- trigonal intermetallic Y2Pd6Sn in P-3m1, No. 164: r²SCAN rigidity modulus 20.7 GPa, modulus of elasticity in tension 59.0 GPa, Poisson's ratio σ 0.42, ρ 9.20 g/cm3, bulk modulus B 126 GPa, elastic anisotropy (universal index) 6.3
- trigonal CaSnP2O8 in P-3, No. 147, 119Sn Mössbauer spectroscopy: r²SCAN Sn IS vs. CaSnO3 or SnO2 -0.18 mm/s, electric quadrupole splitting at the tin nucleus 0.43 mm/s, V_zz(Sn) -5.18 ×10²¹ V/m², η_Q(Sn) 0.00
- Ba4Rh in Cmmm: r2SCAN+rVV10 average Bader charge of Ba 0.54 e, average Bader charge of Rh -1.91 e
- monoclinic CrCl2F4 in C2/m, No. 12: r2SCAN+rVV10 volume 15 A^3/atom
- CaZn3O4 in Cm: HSE06 theoretical VBM–CBM gap 3.0 eV
- monoclinic sodium hexachloropalladate(IV) in P21/c, No. 14: r²SCAN occupation n_4d per Pd atom 8.2, barycentre of the filled part of the Pd 4d band referenced to the valence band edge E_v -3.29 eV, occupation n_3p per Cl atom 5.4, barycentre of the filled part of the Cl 3p band referenced to the valence band edge E_v -1.37 eV
- K2AgCaBr5 in Cmc21: r2SCAN+rVV10 convex hull distance ΔE_hull 7 meV per atom, E_coh per atom 3.38 eV per atom, ρ 3.78 g/cm3
- triclinic sodium thallium manganese chloride Na2TlMnCl8 in P-1, No. 2: r2SCAN+U+rVV10 electron mass 18° off the a-axis 12 m0, effective electron mass at 15° to the b* axis 18 m0
- Cs2AuO2 in I4/mmm: r2SCAN+rVV10 total magnetic moment per atom 0.0 Bohr magnetons per atom
- orthorhombic radium cerium oxide Ra2CeO4 in Pbam, No. 55: r²SCAN volume 20 A^3/atom
- orthorhombic Na3Dy2B3O9 in Amm2, No. 38: r²SCAN m*_DOS (electrons) 0.54 m0, effective density of states at the conduction band edge at 300 K 9.9e+18 per cm³, energy offset of the second conduction band from the first 1.75 eV, hole effective mass 2.7 m0, density of states effective mass of holes 2.9 m0, VB effective density of states at 300 K 1.2e+20 per cm³
- FeSnSbO6 in P-31c: r2SCAN+U average Bader charge of Fe 2.02 e, average Bader charge of Sn 2.56 e, average Bader charge of Sb 3.04 e, average Bader charge of O -1.27 e
- orthorhombic copper magnesium platinum oxide CuMgPtO4 in Imma, No. 74: r2SCAN+U total magnetic moment per atom 0.0 Bohr magnetons per atom
- cubic intermetallic VCr in Fd-3m, No. 227: HSE06 theoretical VBM–CBM gap 0.0 eV
- cubic intermetallic Zr6ZnSn in Pm-3, No. 200: r²SCAN ⟨V_Bader⟩(Zr) 19.8 Å3, ⟨V_Bader⟩(Zn) 24.0 Å3, ⟨V_Bader⟩(Sn) 29.9 Å3
- tetragonal intermetallic La2NiAu3Sn4 in P-4m2, No. 115: r²SCAN occupation n_5d per La atom 2.1, La 5d-band center vs. E_F (occupied states) -2.32 eV, occupation n_4f per La atom 0.2, La 4f-band center vs. E_F (occupied states) -1.62 eV, occupation n_3d per Ni atom 9.0, Ni 3d-band center vs. E_F (occupied states) -1.39 eV
- rhombohedral intermetallic La6CoRh2Au in R3, No. 146: r²SCAN volume-normalized absorption cross section of a small nanosphere in water (400–700 nm) 17 μm²/μm³, volume-normalized absorption cross section of a small nanosphere in water (700–1350 nm) 5.5 μm²/μm³
- orthorhombic cesium iron selenide Cs3FeSe3 in Cmce, No. 64: r2SCAN+rVV10 E_form -1.2 eV per atom
- orthorhombic cesium cerium indium bromide Cs2CeInBr6 in Pmmn, No. 59: r2SCAN+U occupation n_5p per Cs atom 6.0, barycentre of the filled part of the Cs 5p band referenced to the valence band edge E_v -8.32 eV, occupation n_5d per Ce atom 1.7, occupation n_4f per Ce atom 1.2, barycentre of the filled part of the Ce 4f band referenced to the valence band edge E_v -0.14 eV, occupation n_5s per In atom 1.9
- tetragonal scandium manganese iridium boride Sc2MnIr5B2 in P4/mbm, No. 127: r²SCAN ρλ along the worst axis 60.0 ×10⁻¹⁶ Ω m²
- orthorhombic intermetallic Mg2Cu2Al in Immm, No. 71: r²SCAN free-carrier plasma frequency 6.53 eV, v_F,rms 9.48 ×10⁵ m/s, ρλ 11.7 ×10⁻¹⁶ Ω m², lowest free-carrier plasma energy 4.99 eV, largest principal value of ω_p 7.79 eV, electrical resistivity times electron mean free path (ρ·λ) for transport along the best axis 8.71 ×10⁻¹⁶ Ω m²
- AlTaW2O8 in P2/c: r2SCAN+U occupation n_3p per Al atom 0.6, barycentre of the filled part of the Al 3p band referenced to the valence band edge E_v -5.78 eV, occupation n_5d per Ta atom 2.3, barycentre of the filled part of the Ta 5d band referenced to the valence band edge E_v -5.73 eV, occupation n_5d per W atom 3.5, barycentre of the filled part of the W 5d band referenced to the valence band edge E_v -3.75 eV
- rhombohedral barium tin arsenide BaSn3As3 in R-3, No. 148: r2SCAN+rVV10 colour parameter L* 68, a* value -5, colour coordinate b* -5, C*_ab 7
- YBi2O4I in P4/mmm: r²SCAN m*_DOS (electrons) 0.26 m0, effective density of states at the conduction band edge at 300 K 3.2e+18 per cm³, energy offset of the second conduction band from the first 1.71 eV, hole effective mass 0.76 m0, density of states effective mass of holes 3.3 m0, VB effective density of states at 300 K 1.5e+20 per cm³
- monoclinic Tl2H2S in C2/m, No. 12: r2SCAN+rVV10 electron effective mass 0.34 m0
- tetragonal SnCaGeCl6 in P42nm, No. 102: r2SCAN+rVV10 occupation n_5s per Sn atom 2.0, barycentre of the filled part of the Sn 5s band referenced to the valence band edge E_v -4.77 eV, occupation n_5p per Sn atom 1.3, occupation n_4s per Ge atom 2.0, barycentre of the filled part of the Ge 4s band referenced to the valence band edge E_v -6.20 eV, occupation n_4p per Ge atom 1.4
- SrCa10Mg2 in Fmmm: r²SCAN Sr 4d contribution to N(E_F) in states per eV per Sr atom 0.77, Ca 3d contribution to N(E_F) in states per eV per Ca atom 0.89
- orthorhombic lanthanum palladium antimonide LaPdSb3 in Pbcm, No. 57: r2SCAN+rVV10 stiffness coefficient c44 33.6 GPa, stiffness coefficient c55 38.1 GPa, stiffness coefficient c66 35.0 GPa
- KAu(N3)4 in C2/c: r²SCAN V_zz(K) 0.74 ×10²¹ V/m², η_Q(K) 0.77, magnitude of the K quadrupole coupling constant 1.07 MHz, highest NQR transition frequency for K 0.588 MHz
- TaZn3Ga3 in R-3m: r²SCAN optical reflectivity R at 450 nm 49 %, optical reflectivity R at 550 nm 45 %, optical reflectivity R at 633 nm 39 %, optical reflectivity R at 650 nm 39 %
- orthorhombic LiKSb2S4 in Cmcm, No. 63: r²SCAN nearest-neighbour Li–S distance 2.33 angstrom, nearest-neighbour Sb–S distance 2.73 angstrom, nearest-neighbour K–S distance 3.14 angstrom
- Ca2Ni4PdAs3 in P-4m2: r²SCAN ρλ along the worst axis 21.6 ×10⁻¹⁶ Ω m²